When GeSi (space group P6₃mc) (temperature: 300) is calculated with DFT-HSE06, the component of the lattice thermal conductivity tensor along c at room temperature (DFT-HSE06, BTE) is 91.60 W m-1 K-1 and the increase in lattice thermal conductivity on isotopic purification at room temperature (HSE06) is 42.1 %.
When SrLaBiTe (strontium lanthanum bismuth telluride) (space group P4/mmm) (temperature: 300) is calculated with DFT-HSE06, the component of the lattice thermal conductivity tensor along c at room temperature (DFT-HSE06, BTE) is 7.52 W m-1 K-1.